PBEsol gives the Ir4ScY3 (110) surface in P4/mmm (d_slab = 4.6 Å) an E_vac − EF of 3.57 eV. r²SCAN predicts that the Au2NiSc3 (10-10) surface in P-3m1 (d_slab = 12.1 Å) has an E_vac − EF of 3.38 eV. HSEsol predicts that the IrMn2N (11-20) surface in P-6m2 (d_slab = 11.9 Å) (remark: doubtful: this k-mesh is coarse for a metal) has an E_vac − EF of 4.02 eV. HISS predicts that the Fe2Si4Zr3 (010) surface in C2/m (d_slab = 3.9 Å) has an E_vac − EF of 3.61 eV. HSE06 gives the (110) surface of CoPtNi3Al3 in P4mm (6.0 Å film) an E_vac − EF of 4.93 eV. r²SCAN gives the AgMgSr (100) surface in P4/nmm (d_slab = 4.5 Å) (remark: doubtful) an E_vac − EF of 2.49 eV. PBEsol gives the AuBaMg2Zn (100) surface in I4mm (d_slab = 6.7 Å) an E_vac − EF of 3.22 eV. HSE06 gives neutral antisite S on the As sublattice in a sheet of AsMnS4 (36-atom simulation cell) an E_vac − EF of 5.69 eV. r²SCAN gives the AgNiTi (110) surface in I4mm (d_slab = 13.4 Å) an E_vac − EF of 4.49 eV. HSE12s gives a (001)-oriented film of Ag8Y3 (film thickness ~11 Å, {210}-oriented with respect to the parent cubic axes, Cu in place of the outermost Ag) an E_vac − EF of 3.53 eV. HSE03 gives the NbTa6 (100) surface in C2/m (d_slab = 15.4 Å) an E_vac − EF of 4.11 eV. HSE06 gives the beta-BW (100) surface in Cmcm (d_slab = 4.7 Å) an E_vac − EF of 4.65 eV.